Calculated properties

a-HfO2 (6.7 OH/nm²), tetrakis(dimethylamido)hafnium adsorbed on a full inhibitor layer of (dimethylamino)dimethyl(3,3,3-trifluoropropyl)silane (bound by SiMe2(C2H4CF3)(NMe2) + H* → SiC5H10F3* + C2H7N; 1.7 per nm²), less one molecule per cell,, 1.19 nm² periodic slab model | transition-state theory on ωB97M-V//r2SCAN+rVV10 (remark: not checked against measurements; one patch of a glass that a learned potential made; with estimated vibrations) | E_a(molecular desorption, 250 °C) in the Arrhenius rate law 1.30 eV | log10 of the first-order rate constant for molecular desorption in s⁻¹ at 150 °C 3.6 | log10 of the first-order rate constant for molecular desorption in s⁻¹ at 250 °C 6.6 | log10 of the first-order rate constant for molecular desorption in s⁻¹ at 350 °C 8.6